{"compound": "InGa3Se3S", "space_group": "P3m1", "system": "at a pressure of 1 GPa", "method": "HSE06@PBE", "calculated band gap [eV]": 1.40}
{"compound": "Si2GeSn", "space_group": "P-4m2", "system": "+2.4% biaxial strain in the (001) plane, other dimensions held", "method": "PBE", "energy relative to the unstrained cell [meV/atom]": 12.18, "mean in-plane stress, positive in tension [GPa]": 3.031}
{"compound": "Hf3GeO8", "space_group": "Cmmm", "method": "PBEsol", "density [g/cm³]": 9.961, "mean distance to the nearest neighbour [Å]": 2.124, "lattice constant a [Å]": 7.061, "lattice constant b [Å]": 9.944, "lattice constant c [Å]": 3.495, "mean distance from the Ge site to its 8 nearest neighbours [Å]": 2.108}
{"compound": "Li2BiAsF12", "space_group": "P-1", "method": "PBE", "calculated smallest direct gap [eV]": 2.778}
{"compound": "NaAlTe2", "space_group": "P3m1", "method": "LDA", "calculated band gap [eV]": 0.00}
{"compound": "ordered Ga0.5Al0.5N", "space_group": "P3m1", "system": "-2.4% biaxial strain parallel to (0001)", "method": "PET-OMAD-S (machine-learned potential)", "energy relative to the unstrained cell [meV/atom]": 17.47, "mean in-plane stress, positive in tension [GPa]": -11.04}
{"compound": "ordered KCl0.5Br0.5", "space_group": "C2/m", "system": "applied [100]–[010] shear of +4.5%", "method": "PBEsol", "mean distance to the nearest neighbour [Å]": 3.115, "shortest distance from K to its first shell of neighbours [Å]": 3.075, "longest distance from K to its first shell of neighbours [Å]": 3.322}
{"compound": "DyY2CoGe2", "space_group": "Pnma", "method": "PBE", "lattice constant a [Å]": 11.53, "lattice constant b [Å]": 4.124, "lattice constant c [Å]": 11.19}